Computed values

initially bare monoclinic HfO2(-111), then modified (O replaced by 2 Br: 0.8 per nm²), recoil ejection of Br from the surface, single recoil event of 5.881 eV, Br knocked outward at 0° to the surface normal, starting 0.20 Å below the highest atom, 2 Br-Hf bonds to the substrate, 1.31 nm² supercell at 0 K / r2SCAN molecular dynamics (remark: the fragment may still share charge with the slab where its flight was stopped) / peak magnitude of the restoring force acting on the Br recoil: 1.91 eV/Å / upward displacement of the Br atom at maximum force: 0.82 Å / ejection angle from the surface normal as the Br clears the surface: 11 deg / in-plane kinetic energy of Br on leaving the surface: 0.06 eV / E_kin of the slab at the instant the ejected Br clears the surface: 0.10 eV / maximum atomic displacement in the slab as the Br atom clears the surface: 0.23 Å